InGaP2 (P3m1) by HSEsol → calculated lowest direct bandgap 1.239 eV [lab value: Ga0.5In0.5P (alloy, F-43m): band gap = 1.98 eV]
monoclinic PNb₂VO₁₀ (No. 6) by WC (remark: doubtful: it includes the strain energy of another functional's geometry) → heat of formation -2.26 eV per atom
cubic ZnWO₄ (No. 216) by GGA-PBEsol → ν (Hill average) 0.424, speed of sound (longitudinal, polycrystalline) 4.937 km/s, transverse sound velocity vt of the polycrystalline aggregate 1.798 km/s, Debye temperature derived from elastic moduli 205.5 K
orthorhombic Mo₂SSe₃ (No. 31), -0.8% (001) biaxial strain by HSE → calculated band gap Eg 1.38 eV
orthorhombic LiCu₂F₅ (No. 63), uniaxial strain ∥ [001]: +2.4%, transverse dimensions constant by MACE-MPA-0 (machine-learned potential) → strain energy 1.872 meV atom⁻¹, applied uniaxial stress (σ > 0 for tension) 1.907 GPa
trigonal CaLa₂Zr (No. 164) by PET-OMAD-S (machine-learned potential) → frequency of the lowest Γ-point optical mode (negative values denote imaginary frequencies) -53.28 cm⁻¹
tetragonal MgCd₄O₅ (No. 119) by r²SCAN → hole effective mass (harmonic mean over directions) 0.368 m_e
In4Al2P3Sb3 (Cm), +3.6% uniaxial strain along [100], other dimensions held by r²SCAN → mean nearest-neighbor separation 2.601 Å, smallest first-neighbour distance of phosphorus 2.494 Å, maximum first-shell bond length around phosphorus 2.627 Å
cubic CaTiO₃ (No. 221), in the CaSnO₃ lattice by revTPSS (remark: doubtful) → hole effective mass (harmonic mean over directions) 1.261 m_e
trigonal Si₃Ge₂Sn (No. 156), uniaxially strained by +2.25% along [11̄00] by GFN1-xTB (tight binding) → average volume per atom 24.5 Å³/atom
monoclinic Sc₂GeHfO₇ (No. 8) by r²SCAN → heat of formation -3.28 eV per atom
MgAl (P4/mmm) by GGA-PBE → mass per unit volume 2.213 g/cm³, mean nearest-neighbor separation 3.007 Å